Crystal  Space group  Method  Bulk elastic modulus [GPa]
Sr₂BeO₃  Cmce  DFT (r2SCAN)  107
AcCuGa₆  P4/mmm  DFT (r2SCAN)  80
La₅Ni₂Al₃  Cmcm  DFT (r2SCAN)  52
GaAl₂Te₃  C2/m  DFT (r2SCAN)  15
Pb₈Sn₇WTe₁₆  Cm  r2SCAN+rVV10  37
Cu3Au-type Ag₃Au  -  DFT (r2SCAN)  115
In4GeSb2Te  I-42m  DFT (r2SCAN)  43
ordered GeTe₀.₈₇₅S₀.₁₂₅  R3m  r2SCAN+rVV10  37